First-principles data

Crystal  Symmetry  System  Method  Remark  γ$_{surf}$ [J m-2]
VCr8  I4/mmm  (100) surface, 8.5 Å film  DFT-PBEsol  doubtful: a missing or small moment may come from starting with too little spin, or none  4.1
intermetallic Nb$_2$WMo$_6$(1 0 0)  C2/m, No. 12  12.1 Å film  hybrid DFT (HSE06)  doubtful: it includes the strain energy of another functional's geometry  3.4